reaction Al(acac)Cl* → Al(acac)* + Cl* on Al-terminated NiAl(100), acac: acetylacetonate by r2SCAN+rVV10//rev-vdW-DF2 (remark: this method puts whole depositions too far uphill) => reaction energy (each species adsorbed separately) 0.58 eV
amorphous In-Zn oxide (In:Zn = 1:1), O atom (bonded to 2 In and 2 Zn at 1.90 to 2.19 Å), defect-free, quenched sample 5 by HSE06 on r2SCAN geometries (remark: such values missed their lab check; a learned potential made the glass) => quadrupole coupling C_Q of ¹⁷O 1.86 MHz
amorphous In-Ga-Zn-O (In:Ga:Zn = 5:1:3), O atom (bonded to 1 In, 2 Ga and 1 Zn; 3.72 Å from the defect) at interstitial H (charge +1; as a hydroxyl; nearest metals Zn at 2.4 Å, Zn at 2.5 Å, Zn at 2.5 Å, In at 2.6 Å and In at 2.7 Å) by r2SCAN meta-GGA (remark: such values missed their lab check; a learned potential made the glass; the structure isn't a minimum in HSE06; includes a lasting rearrangement of the glass; the sign means little, as η is near 1) => quadrupole coupling C_Q of ¹⁷O 1.14 MHz, field-gradient asymmetry η 0.93
reactant complex of the gas-phase ligand exchange NbCp(CO)4 + Al(CH3)3 → Nb(CH3)(CO)4 + Al(CH3)2Cp, singlet spin state by r2SCAN-D4//ωB97X-D3(BJ) (remark: not checked against measurements) => enthalpy at 298 K relative to the separated reactants -21.3 kJ/mol
reaction Pt(CH3)3(Cp)* → Pt(CH2)(CH3)2(Cp)* + H* on Pt(111) by RPBE//rev-vdW-DF2 => energy of the transition state relative to the gas-phase reactant 1.04 eV
ordered Mg0.5Zn0.5Se (P-4m2, tetragonal), Li substitutional on Zn, ordered phase of the alloy by r2SCAN+rVV10 with HSE06 band edges + a polaron self-interaction correction (remark: this method missed its lab check on levels) => zero phonon line (electron capture at charge 0) 2.41 eV, relaxation energy (electron capture at charge 0) 0.57 eV, mean phonon energy (electron capture at charge 0) 27 meV, lower bound on the Huang Rhys factor (electron capture at charge 0) 21.4, classical barrier to nonradiative capture (electron capture at charge 0) 1.47 eV, emission width at 300 K (electron capture at charge 0) 0.42 eV
a-SiO2 surface at a coverage of 4.1 F nm⁻², etch step (*O)3SiF + FNO(g) → (*O)2SiF2 + *ONO (FNO breaking the Si-O back bond), Si center, neighbors before reaction F (1.56 Å), O (1.61 Å), O (1.62 Å) and O (1.64 Å), scission of the 1.64 Å bond, 1.45 nm² cell by HSE06-D3(BJ)//r2SCAN+rVV10 (remark: r2SCAN+rVV10 missed its lab check on barriers; a lower path may exist; one patch of a glass that a learned potential made; one site of one small amorphous model; the surface is metastable, as it has a lower form) => activation barrier (from the adsorbed state) 0.75 eV, transition-state energy (relative to the separated reactants) 0.53 eV, reverse barrier 1.82 eV, overall barrier (largest rise from any state to a later one) 0.75 eV
zircon-type hafnium(IV) silicate, pair made of a Si antisite on the Hf site and a Si antisite on the Hf site, C1 geometry, q = +2 by HSE06 at r2SCAN's lattice (remark: further local modes may be missing) => mean distance from Si to 2 O neighbours (for the other of the defect's two Si) 1.597 Å, mean distance from Si to 3 O neighbours (for one of the defect's two Si) 1.612 Å
indium monophosphide (F-43m, cubic), ordered alloy with Si substituting for 1 of 8 P atoms, F-43m In8P7Si cell, zero net charge, (111)[11-2] shear deformation with all other strains free to relax by r2SCAN meta-GGA => true shear stress (at 1.4% shear strain) 0.25 GPa, true shear stress (at 3.5% shear strain) 0.62 GPa, true shear stress (at 7% shear strain) 1.24 GPa, true shear stress (at 10.5% shear strain) 1.84 GPa, true shear stress (at 14% shear strain) 2.40 GPa, true shear stress (at 17.5% shear strain) 2.88 GPa
Zr_Cu substitutional defect at the (101) symmetric [010]-tilt grain boundary in θ-CuAl2, area per solute atom of 0.92 nm² by r2SCAN meta-GGA (remark: not checked against measurements; a lower structure of the clean boundary exists; a lower, rearranged form isn't counted; may depend strongly on the coverage) => Rice-Wang change in the work of separation per solute atom (negative if embrittling) (solute at its most stable site on either fracture surface) -0.50 eV, change in the work of separation per area (solute at its most stable site on either fracture surface) -0.09 J/m², free-surface segregation energy from a substitutional site in bulk CuAl2 (negative if bound) (solute at its most stable site on either fracture surface) -1.72 eV
zircon-type ZrSiO4, F substitutional on O, charge 0, spin 1/2, about Cs symmetry, nucleus: F with 1 Si at 1.65 Å and 1 Zr at 2.28 Å, part of the defect, 2.83 Å from the atom with the most spin by r2SCAN on HSE06 geometries (remark: this charge is never the stable one) => net spin on the atom (in its Voronoi cell) 0.053 electrons
anatase TiO2 supercell of 16 formula units with 1 Gd and 1 Ta substituting for Ti, relaxed to zero stress, lowest-energy configuration sampled, SG P1, axes as in ideal anatase, a ≤ b by DFT (PBEsol) (remark: the same calculation in r2SCAN+rVV10 missed its lab check; the cell is polar, so this may be a frozen ferroelectric's response) => soft-mode frequency along a 239 cm-1, soft-mode frequency along b 228 cm-1, soft-mode frequency along c 367 cm-1, soft-mode share of the ionic permittivity along a 0.12, soft-mode share of the ionic permittivity along b 0.28, soft-mode share of the ionic permittivity along c 0.10
clean β-Ga2O3(010) surface, surface O atom (bonded to 2 Ga, and to Si of the adsorbate; 0.1 Å above the adsorbate-free surface's top heavy atom) beside reacted trisilylamine (split into H8NSi3 (on Ga and O) and H (on Ga)), adsorption density 0.73 nm⁻² by r2SCAN on r2SCAN+rVV10 geometries (remark: the surface is metastable, as it has a lower form; other products may be lower) => Bader charge of O (ground state) -1.49 e, Bader charge of O (with the core hole, counting its charge) -0.88 e
the gas-phase oxidative addition Ru(Me-amd)2(CO) + SiH2Cl2 → RuH(Me-amd)2(SiHCl2)(CO), Me-amd: N,N'-dimethylacetamidinate by PBE0-D3(BJ)//ωB97X-D3(BJ) (remark: the same calculation in ωB97M-V missed its lab check on transition metals' reaction enthalpies; the bond is only partly broken in the product) => reaction enthalpy at 298 K -139.3 kJ/mol
gaseous CoH(CO)3, name: tricarbonylhydridocobalt by binary-encounter-Bethe (BEB) theory on G0W0 levels//ωB97X-D3(BJ) (remark: not checked against measurements) => total electron-impact ionization cross section at 50 eV 11.7 Å², total electron-impact ionization cross section at 70 eV 13.1 Å², total electron-impact ionization cross section at 100 eV 13.6 Å², total electron-impact ionization cross section at 200 eV 12.1 Å², total electron-impact ionization cross section at 500 eV 7.92 Å², total electron-impact ionization cross section at 1000 eV 5.04 Å²
(110)-oriented silicon with hydrogen surface termination outside the reaction site, band of the antisymmetric Ga-C stretch of CH3 bonded to Ga (one mode per cell) at the reacting site after the step Ga(CH3)3(g) → Ga(CH3)2* + CH3* (at two bonded surface atoms (bare Si and bare Si)), simulation cell of 1.3 nm² by rev-vdW-DF2 (remark: not checked against measurements; the product may have lower forms) => infrared intensity (per cell, field normal to the surface) 0.1 km/mol
Li_i in amorphous Ru80P20, starting positions at the largest voids, after relaxation, mean over sites by r2SCAN meta-GGA (remark: not checked against measurements; a learned potential made the glass) => solution energy (against bulk Li) -0.08 eV, solution energy at the easiest hop's saddle (against bulk Li) 1.16 eV
adsorbed Ir(PF3)4 on Ir(111) with preadsorbed N at 3.7 atoms/nm², A = 1.61 nm² by rev-vdW-DF2 (remark: an adsorbed state may be short-lived) => shortest bond from adsorbate Ir to surface Ir 2.89 Å, shortest bond from adsorbate P to surface Ir 2.30 Å, longest Ir-P bond length within the adsorbate 2.44 Å, longest F-P bond length within the adsorbate 1.75 Å
initially bare ZrN(100), after replacing 2.4 N per nm² by O, reaction N(surface) + H2O(g) + 1/2 H2(g) → O(surface) + NH3(g), 0.84 nm² cell by rev-vdW-DF2//r2SCAN+rVV10 (remark: not checked against measurements) => mean reaction energy (from zero up to this coverage) -0.33 eV, mean reaction energy (from 1.2 per nm² up to this coverage) -0.28 eV
gallium mononitride, pair made of a Be substitutional on Ga and a Ga vacancy, charge -2, spin 1, about C1 symmetry, nucleus: Ga with 4 N at 1.92 to 1.95 Å, 3.94 Å from the atom with the most spin by r2SCAN on HSE06 geometries => quadrupole coupling eQVzz/h of ⁶⁹Ga -10.1 MHz, net spin on the atom (in its Voronoi cell) -0.004 electrons
Ta/Hf(0001) (single adatom, B step, triangular microfacet) by transition-state theory on RPBE with PBEsol's prefactor (remark: the same calculation in r2SCAN+rVV10 missed its lab check on barriers; the adatom is metastable, as it's lower once it enters or rearranges the surface; only a scale, as the barrier is under 3 kT) => rate per path of hopping along the step's foot (250 °C) 1e+11 s⁻¹, rate per path of hopping along the step's foot (400 °C) 2e+11 s⁻¹
β-Si3N4(0001) with 6.0 OH and 6.0 NH per nm², N atom (in C12H33N4Zr; bonded to 2 C and Zr; one of 3 alike) of reacted Zr(NEtMe)4 (turned into C12H33N4Zr (with H from the slab, on O)), coverage 0.67 per nm² by PBEsol ΔSCF on r2SCAN+rVV10 geometries (remark: its lab check passed, but had no case like this; the surface is metastable, as it has a lower form; other products may be lower) => core-level N 1s binding energy (from the vacuum level of the adsorbate-free surface, calibrated to one measured line) 402.87 eV, core-level N 1s binding-energy shift (relative to the substrate's own line) -0.04 eV
gas-phase oxidative addition Cu(hfac) + H2O → CuH(hfac)(OH), hfac: hexafluoroacetylacetonate by PW6B95-D3(BJ)//ωB97X-D3(BJ) (remark: the same calculation in ωB97M-V missed its lab check on transition metals' reaction enthalpies; a species has a lower, rearranged form) => reaction enthalpy at 298 K 119.6 kJ/mol
Sn replacing W at the (114)[1-10] STGB in C11b WSi2, segregation site: most compressed W, boundary area per solute atom = 0.82 nm² by r2SCAN meta-GGA (remark: not checked against measurements) => segregation energy from a substitutional site in bulk WSi2 (negative if bound) -0.66 eV